Simulation summary

At the r2SCAN on HSE06 geometries level, N$_{O}$ in c-In$_{2}$O$_{3}$ (spin-1 center in the +3 charge state, symmetry close to C1) shows a net spin magnetization summed over all In sites of 0.05 electrons, a net spin magnetization summed over all N sites of 1.20 electrons and a net spin magnetization summed over all O sites of 0.76 electrons.